Simulation summary

Calculations on HfZrGe2O8 [C222] with DFT-HSE06 yield a calculated E_gap of 4.75 eV. With DFT-PBEsol, we obtain for Hf2Zr3NbN6 [P3m1] (strained +1.2% in shear between [1-100] and [0001]) a calculated E_gap of 0.00 eV. With DFT-r2SCAN, we obtain for AlW2Mo3 [Pm] ((100) plane strained biaxially by +2%, remaining dimensions unchanged) a calculated E_gap of 0.00 eV. Calculations on K6Si2O7 [P21/c] with vdW-DF2 yield a calculated E_gap of 3.53 eV. With GW (G0W0 from PBEsol), we obtain for A-type lanthanum oxide a calculated E_gap of 5.41 eV. As measured, it has a band gap of 5.7 eV. With DFT-PBE, we obtain for AuCuSn2 [Imm2] a calculated E_gap of 0.00 eV. Calculations on Fe2CoCu [I4/mmm] with BLYP yield a calculated E_gap of 0.00 eV. Calculations on KNbO3 [P4mm] (+1.6% uniaxial strain along [100]) with GW (G0W0 from LDA) yield a calculated E_gap of 2.80 eV. With DFT-PBEsol, we obtain for RuNiGe4 [R-3m] a calculated E_gap of 0.00 eV. With PBE+D4, we obtain for Al5Ga3N8 [P-4] a calculated E_gap of 3.25 eV. Calculations on MgHg3Se4 [Pm] (on the lattice of MgHg3S4) with DFT-PBE yield a calculated E_gap of 0.21 eV. Calculations on TlBiS2 [R-3m] (at 1.5 GPa) with GLLB-SC yield a calculated E_gap of 1.08 eV. Measurements on TlBiS2 (R-3m) at ambient pressure find a band gap of 0.4 eV. With vdW-DF2, we obtain for ordered Hf0.125Ti0.875Si [Pmmm] a calculated E_gap of 0.00 eV. Calculations on ordered Cd0.5Zn0.5Sc2O4 [F-43m] with WC yield a calculated E_gap of 3.03 eV. With DFT-PBE, we obtain for Na2Se (sodium selenide) [P63/mmc] (at the lattice parameters of Na2S) a calculated E_gap of 1.45 eV. With SCAN, we obtain for ordered Mg0.5Zn0.5O [Pmc21] a calculated E_gap of 2.59 eV. When Mg0.5Zn0.5O (alloy) is measured, the band gap is 4.5 eV (film).